{"compound": "ScZrFe2", "space_group": "#123", "method": "DFT-r2SCAN", "theoretical band-gap energy [eV]": 0.00}
{"compound": "MgMn3TiO8", "space_group": "#1", "method": "DFT-HSE06", "theoretical band-gap energy [eV]": 2.25}
{"compound": "Rb2CeI4Cl2", "space_group": "#12", "method": "DFT-HSE06", "theoretical band-gap energy [eV]": 1.84}
{"compound": "LiCaRhH6", "space_group": "#216", "method": "DFT-HSE06", "theoretical band-gap energy [eV]": 4.07}
{"compound": "Ba4CuSb3O12", "space_group": "#229", "method": "DFT-HSE06", "theoretical band-gap energy [eV]": 0.16}
{"compound": "Rh2CuSi", "space_group": "#123", "method": "DFT-r2SCAN", "theoretical band-gap energy [eV]": 0.00}
{"compound": "NH4SbO2", "space_group": "P21/c", "method": "DFT-HSE06", "theoretical band-gap energy [eV]": 3.89}
{"compound": "La2UO6", "space_group": "#71", "method": "DFT-HSE06", "theoretical band-gap energy [eV]": 3.25}
{"compound": "KPaV2O8", "space_group": "#164", "method": "DFT-HSE06", "theoretical band-gap energy [eV]": 4.69}
{"compound": "Ti(CO3)2", "space_group": "#14", "method": "DFT-HSE06", "theoretical band-gap energy [eV]": 3.53}
{"compound": "Mg30FeAlO32", "space_group": "#123", "method": "DFT-HSE06", "theoretical band-gap energy [eV]": 1.64}
{"compound": "Cs3SrPb2F9", "space_group": "P-3m1", "method": "DFT-r2SCAN", "theoretical band-gap energy [eV]": 4.53}
{"compound": "TlAg2CuF6", "space_group": "#2", "method": "r2SCAN+U", "theoretical band-gap energy [eV]": 1.30}
{"compound": "PbHgF6", "space_group": "R-3", "method": "DFT-HSE06", "theoretical band-gap energy [eV]": 3.08}
{"compound": "Sc12Co6Ge", "space_group": "#204", "method": "DFT-r2SCAN", "theoretical band-gap energy [eV]": 0.00}
{"compound": "K4ZnW3O12", "space_group": "#2", "method": "DFT-HSE06", "theoretical band-gap energy [eV]": 6.13}